First-principles data

## clean tungsten (110) versus OH-terminated amorphous SiO2 (4.1 OH/nm²), initial uptake of HfCl4 after the inhibitor 3-hexyne (100 Pa; a full layer wherever it stays), at 10 Pa precursor
transition-state theory on rev-vdW-DF2//r²SCAN+rVV10 (no better than guessing on published processes) results
remark: this method missed its lab check on sticking probabilities; first steps on ideal surfaces, not a film's selectivity; one patch of a glass that a learned potential made; the limits are for a further step that takes 1 s or no time; the slab has a lower form; this approach missed its lab check on selectivity; uptake on W(110) may be too low
lower estimate of log10 of the relative uptake rate, W(110) vs. SiO2, at T = 150 °C: -29.6
lower estimate of log10 of the relative uptake rate, W(110) vs. SiO2, at T = 250 °C: -27.0
lower estimate of log10 of the relative uptake rate, W(110) vs. SiO2, at T = 350 °C: -24.8
upper bound on log10 of the uptake-rate ratio, W(110) to SiO2, at 150 °C: -21.0
upper bound on log10 of the uptake-rate ratio, W(110) to SiO2, at 250 °C: -17.6
upper bound on log10 of the uptake-rate ratio, W(110) to SiO2, at 350 °C: -14.9